First-principles data

SrPbHf₂S₆ in Imm2, #44 | PBEsol (remark: doubtful) | hole eff. mass (directional harmonic avg.) 0.880 m_0